{"formula": "HfO2", "sg": "Pca21", "case": "Sr on Hf's site next to Y on Hf's site, charge 0, spin 1/2, about C1 symmetry, nucleus: O with 2 Hf at 2.10 to 2.12 Å, 1 O at 2.33 Å and 1 Sr at 2.47 Å, with the most spin", "xc": "r2SCAN on HSE06 geometries", "remark": "a lower, rearranged state exists; the electron may be partly the host's own", "¹⁷O nuclear quadrupole coupling e²Qq/h [MHz]": -10.5, "integrated spin magnetization in the atom's Voronoi volume [electrons]": 0.629}
{"formula": "TaCl5* → TaCl4* + Cl* on I-precovered, Al-terminated Al3Ta(110) (4.3 I/nm²)", "case": "lateral cell area: 1.4 nm²", "xc": "harmonic transition-state theory on rev-vdW-DF2", "remark": "this method missed its lab check on clean surfaces' barriers", "lg(k_fwd/s⁻¹) at 200 °C": 6.8, "lg(k_fwd/s⁻¹) at 300 °C": 7.8, "lg(k_fwd/s⁻¹) at 400 °C": 8.6}